Simulation summary

Within r²SCAN, O-vacancy defect near the interface of an amorphous La2O3 film on amorphous HfO2 (distance to interface 1 = 1.3 Å, in a-HfO2, nearest neighbors 3 × Hf, 1 × La) (remark: one site in one model; shallow levels aren't counted; the defect moves or rebonds away from this site; a lower structure may be missing) is found to have a preferred charge state for a Fermi level at the valence band top of amorphous La2O3 of 2 e and an equilibrium charge state at E_F = E_C in a-La2O3 of -2 e.